DFT results

We ran HSEsol on Ga$_{4}$As$_{2}$O$_{9}$ (No. 10) and found that its E$_{f}$ is -1.7 eV per atom.
When Ti$_{17}$Ir$_{18}$Sn (No. 123) is calculated with r2SCAN, the E$_{f}$ is -0.9 eV per atom.